Compound	Case	Functional	Remark	Result
TiN(100) (clean surface)	reaction [C4H10N]* + MoCl5 → Cl* + [C4H10N]MoCl4 at a full inhibitor layer of butylamine (bound by BuNH2 → C4H10N* + ½ H2; 5.6 per nm²), 1.78 nm² cell, gas at 10 Pa	transition-state theory on optB88-vdW//r2SCAN+rVV10	not checked against measurements; from a constrained structure, not a true saddle; in the adsorbed product the ligand only bridges to the surface; the top may be a constrained point on the way into the layer; with estimated vibrations	log10 of the reverse rate constant in s⁻¹ at 400 °C 6.7
bare W(110)	reaction MoF6 → MoF5* + F* at a full inhibitor layer of aniline (bound by aniline → C6H6N* + ½ H2; 2.0 per nm²), less one molecule per cell,, 1.48 nm² cell, gas at 10 Pa	transition-state theory on rev-vdW-DF2//r2SCAN+rVV10	not checked against measurements; from a constrained structure, not a true saddle; other bonds change too; with estimated vibrations	log10 of the reverse rate constant in s⁻¹ at 400 °C 4.7; log10 of the reaction probability per surface collision at 400 °C 0.0
amorphous Si3N4 with 4.3 NH2 and 4.3 NH per nm², carrying the product of N-H* + Mo(NMe2)4 → N-Mo(NMe2)3* + HNMe2	reaction Mo(NMe2)3* + H2 → MoH(NMe2)2* + HNMe2, 1.16 nm² cell, gas at 10 Pa	transition-state theory on HSE06-D3(BJ)//r2SCAN+rVV10	not checked against measurements; a structure isn't fully relaxed; its edge-sharing tetrahedra may be unusually reactive; one patch of a glass that a learned potential made; the reference surface relaxed to a lower form; the slab has a lower form	log10 of the reverse rate constant in s⁻¹ at 250 °C 8.1
model native oxide of Cu: Cu2O(100), bridging OH coverage 5.6 per nm²	reaction C3H9OSi* + H2 → C3H10OSi + H* at a full inhibitor layer of (dimethylamino)trimethylsilane (bound by SiMe3(NMe2) + H* → SiC3H9* + C2H7N; 2.8 per nm²), 1.43 nm² cell, gas at 10 Pa	transition-state theory on rev-vdW-DF2//r2SCAN+rVV10	r2SCAN+rVV10 missed its lab check on layers' densities and losses; a higher saddle may lie on the way	log10 of the reverse rate constant in s⁻¹ at 250 °C 11.3; log10 of the reaction probability per surface collision at 250 °C -10.9
non-crystalline HfO2 with 6.7 surface OH groups per square nanometer	reaction [C4H4N]* + HfCl4 → Cl* + [C4H4N]HfCl3 at a full inhibitor layer of pyrrole (bound by pyrrole + OH* → C4H4N* + H2O; 3.3 per nm²), less one molecule per cell,, 1.19 nm² cell, gas at 10 Pa	transition-state theory on r2SCAN+rVV10	not checked against measurements; from a constrained structure, not a true saddle; in the adsorbed product the ligand only bridges to the surface; one patch of a glass that a learned potential made; the products lie above the transition state; with estimated vibrations	log10 of the reverse rate constant in s⁻¹ at 250 °C 11.1
O-bound tris(dimethylamido)molybdenum fragment from the reaction of Mo(NMe2)4 with surface O-H (byproduct HNMe2) on amorphous Al2O3 having 7.2 OH per nm²	reaction Mo(NMe2)3* + H2 → MoH(NMe2)2* + HNMe2, 1.11 nm² cell, gas at 10 Pa	transition-state theory on r2SCAN+rVV10	not checked against measurements; a spin crossing wasn't calculated; a structure isn't fully relaxed; one patch of a glass that a learned potential made; the path was followed in a higher electronic state; the precursor's own reaction is doubtful; the slab has a lower form	log10 of the reverse rate constant in s⁻¹ at 250 °C 1.6; log10 of the reaction probability per surface collision at 250 °C -8.0
non-crystalline Ta2O5 with 4.7 surface OH groups per square nanometer	reaction O-H* + Mo(NMe2)4 → O-Mo(NMe2)3* + HNMe2 (with further changes of bonds; Mo(NMe2)4 = tetrakis(dimethylamido)molybdenum), 1.27 nm² cell, gas at 10 Pa	transition-state theory on r2SCAN+rVV10	this method missed its lab check on sticking probabilities; a spin crossing wasn't calculated; one patch of a glass that a learned potential made; other bonds change too; the path was followed in a higher electronic state; the slab has a lower form; with estimated vibrations	log10 of the reverse rate constant in s⁻¹ at 250 °C -13.7
bare Co(0001) surface	reaction MoOCl4 → MoOCl3* + Cl*, 0.84 nm² cell, gas at 10 Pa	transition-state theory on rev-vdW-DF2//r2SCAN+rVV10	this method missed its lab check on sticking probabilities; a lower path may exist; its electronic state is in doubt; with estimated vibrations	log10 of the reverse rate constant in s⁻¹ at 250 °C 6.1
bare Mo(110)	reaction [C4H9S]* + TaCl5 → Cl* + [C4H9S]TaCl4* at a full inhibitor layer of butanethiol (bound by BuSH → C4H9S* + ½ H2; 5.9 per nm²), less one molecule per cell,, 1.54 nm² cell, gas at 10 Pa	transition-state theory on r2SCAN+rVV10	not checked against measurements; from a constrained structure, not a true saddle; other bonds change too; the top may be a constrained point on the way into the layer; with estimated vibrations	log10 of the reverse rate constant in s⁻¹ at 400 °C -4.7
model native oxide of Mo: a-MoO3, 4.1 OH nm⁻²	reaction [C2H5O]* + MoCl5 → Cl* + [C2H5O]MoCl4 at a full inhibitor layer of ethanol (bound by EtOH + OH* → C2H5O* + H2O; 3.4 per nm²), 1.46 nm² cell, gas at 10 Pa	transition-state theory on optB88-vdW//r2SCAN+rVV10	not checked against measurements; from a constrained structure, not a true saddle; in the adsorbed product the ligand only bridges to the surface; one patch of a glass that a learned potential made; the products lie above the transition state; with estimated vibrations	log10 of the reverse rate constant in s⁻¹ at 400 °C 11.3
non-crystalline SiO2 with 4.1 surface OH groups per square nanometer	reaction O-H* + Hf(OtBu)4 → O-Hf(OtBu)3* + tBuOH (Hf(OtBu)4 = tetrakis(tert-butoxo)hafnium) at a full inhibitor layer of trimethoxy(propyl)silane (bound by Si(nPr)(OMe)3 + H* → SiC5H13O2* + CH4O; 2.8 per nm²), less one molecule per cell,, 1.45 nm² cell, gas at 10 Pa	transition-state theory on optB88-vdW//r2SCAN+rVV10	not checked against measurements; one patch of a glass that a learned potential made; the slab has a lower form; with estimated vibrations	log10 of the reverse rate constant in s⁻¹ at 250 °C 11.0; log10 of the reaction probability per surface collision at 250 °C -15.5
bare Cu(111)	reaction Hf(NMe2)4 → C8H23HfN4* + H* (by C-H scission; Hf(NMe2)4 = tetrakis(dimethylamido)hafnium) at a full inhibitor layer of 1,3-dimethylimidazol-2-ylidene (bound by IMe → C5H7N2* + ½ H2; 3.4 per nm²), less one molecule per cell,, 1.48 nm² cell, gas at 10 Pa	transition-state theory on r2SCAN+rVV10	not checked against measurements; a product has no bond to the surface, and might desorb; from a constrained structure, not a true saddle; its electronic state is in doubt; the inhibitors move aside, over an unknown barrier; with estimated vibrations	log10 of the reverse rate constant in s⁻¹ at 250 °C 11.1
non-crystalline TiO2 with 4.1 surface OH groups per square nanometer	reaction O-H* + Ru(dmbd)(CO)3 → O-Ru(CO)3(dmbd·H)* (Ru(dmbd)(CO)3 = tricarbonyl(2,3-dimethylbutadiene)ruthenium), 1.46 nm² cell, gas at 10 Pa	transition-state theory on ωB97M-V//r2SCAN+rVV10	r2SCAN+rVV10 missed its lab check on sticking probabilities; a lower path may exist; one patch of a glass that a learned potential made	log10 of the reverse rate constant in s⁻¹ at 250 °C 8.3
native oxide of Co metal (wurtzite CoO(0001) model, 5.7 bridging OH groups per nm²)	reaction OH* + aniline → NHPh* + H2O, 1.40 nm² cell, gas at 10 Pa	transition-state theory on optB88-vdW//r2SCAN+rVV10	r2SCAN+rVV10 missed its lab check on sticking probabilities; this method nearly closes the oxide's gap	log10 of the reverse rate constant in s⁻¹ at 250 °C 12.9; log10 of the reaction probability per surface collision at 250 °C -0.6
bare Ru(0001) surface	reaction Ru(chd)(CO)3 → Ru(chd)(CO)3* (between the inhibitors; Ru(chd)(CO)3 = tricarbonyl(1,3-cyclohexadiene)ruthenium) at a full inhibitor layer of 3-hexyne (bound by hexyne → C6H9* + ½ H2; 3.2 per nm²), less one molecule per cell,, 1.57 nm² cell, gas at 10 Pa	transition-state theory on r2SCAN+rVV10	not checked against measurements; from a constrained structure, not a true saddle; other bonds change too; the inhibitors move aside, over an unknown barrier; the top may be a constrained point on the way into the layer; with estimated vibrations	log10 of the reverse rate constant in s⁻¹ at 250 °C -12.2
(3 NH2 + 1 NH3) per 4 top Al atoms on AlN(0001)	reaction N-H* + MoCl5 → N-MoCl4* + HCl, 1.00 nm² cell, gas at 10 Pa	transition-state theory on optB88-vdW//r2SCAN+rVV10	r2SCAN+rVV10 missed its lab check on sticking probabilities; a lower path may exist; a proton moves first, over the path's highest saddle; other bonds change too; the polar slab has an unscreened field	log10 of the reverse rate constant in s⁻¹ at 250 °C -2.8; log10 of the reaction probability per surface collision at 250 °C -2.9
bare Pt(111)	reaction [C2H3O2]* + HfCl4 → Cl* + [C2H3O2]HfCl3* at a full inhibitor layer of acetic acid (bound by AcOH → C2H3O2* + ½ H2; 7.2 per nm²), 1.67 nm² cell, gas at 10 Pa	transition-state theory on optB88-vdW//r2SCAN+rVV10	not checked against measurements; an inhibitor lifts off the surface, over an unknown barrier; an unconfirmed saddle; includes a rearrangement of the surface; with estimated vibrations	log10 of the reverse rate constant in s⁻¹ at 250 °C 3.9; log₁₀ of the forward reaction rate per surface site (s⁻¹) at 250 °C, back reaction ignored 4.1